{"compound": "Ag3Mn4O8", "space_group": "P2/m", "method": "r²SCAN+U", "volume [Å³/atom]": 12.6}